DFT results

## Hf-Ir-Ga compound Hf6IrGa2 [P-62m]
r2SCAN meta-GGA results
hafnium 5d density of states at the Fermi energy per eV per hafnium atom: 1.11
iridium 5d density of states at the Fermi energy per eV per iridium atom: 0.42
gallium 4s density of states at the Fermi energy per eV per gallium atom: 0.018
gallium 4p density of states at the Fermi energy per eV per gallium atom: 0.23